First-principles data

When Ni6Cu5Al intermetallic [Immm] (-2% uniaxial deformation along [010]) is calculated with PET-OMat-S (machine-learned potential), the energy difference ΔE with respect to the unstrained lattice is 0.830 meV/atom and the uniaxial stress σ (positive in tension) is -1.079 GPa. We ran SevenNet-l3i5 (machine-learned potential) on NaAg3VTe4 (sodium silver vanadium telluride) [P-43m] and found that its enthalpy of formation is -0.3 eV/atom. When FeCoNi3 intermetallic [Imm2] is calculated with hybrid DFT (HSE06), the density of states within about 0.2 eV of the Fermi energy is 0.346 states/eV per atom, the electron spin polarization in an energy window around EF is -39.78 % and the maximum local spin moment is 3.263 μ_B. We ran N12 on C2 Se1 Te1 Zr4 [P-6m2] and found that its density of states within about 0.2 eV of the Fermi energy is 0.215 states/eV per atom. We ran DFT-PBEsol on ZrW3CrN5 (zirconium tungsten chromium nitride) [R3m] (remark: doubtful: the cell's symmetry or starting geometry may have kept it from a lower structure) and found that its enthalpy of formation is -0.5 eV/atom. When HfVSn2S8 (hafnium vanadium tin sulfide) [P3m1] (-0.5% (0001) biaxial strain) is calculated with r2SCAN+D3(BJ), the atomic volume is 21 Å³ per atom. When Al5 As2 P2 Sb1 [C2] is calculated with DFT (LDA) (remark: doubtful), the electron effective mass m* is 0.32 m_0. We ran r2SCAN+SOC on MnIrCoAl [P4/nmm] and found that its magnetic moment per atom is 1.1 μ_B/atom. When FeB-type TiSi [Pnma] (+1.5% shear strain between [010] and [001]) is calculated with DFT (r2SCAN), the mean nearest-neighbour distance is 2.470 Å, the shortest Ti–neighbor distance in the first coordination shell is 2.562 Å and the maximum distance from Ti to its first-shell neighbors is 2.753 Å. We ran BEEF-vdW on HfCoAl5 intermetallic [P4/mmm] and found that its atomic volume is 16 Å³ per atom. We ran hybrid DFT (HSE06) on ZnAl2O4 spinel (-1% uniaxial deformation along [110]) and found that its electron effective mass m* is 0.37 m_0. When W6IrRh intermetallic [Pm-3] is calculated with MACE-MPA-0 (machine-learned potential), the bulk modulus B is 346 GPa.